According to HSE06 ΔSCF on r2SCAN+rVV10 geometries, an N atom (bonded to 3 F, and to Hf of the surface) of intact adsorbed NF3 on fluorinated monoclinic HfO2(001), with 7.6 bridging F per nm² (coverage 0.95 per nm²) (remark: not checked against measurements; one of several forms of this termination; the surface is metastable, as it has a lower form; at best metastable, as a reacted form is lower; less sure, as electrons probably drifted into a level that the hole pulls down) has a core-level N 1s binding-energy shift (relative to N bonded to 3 F in gaseous NF3) of -0.42 eV.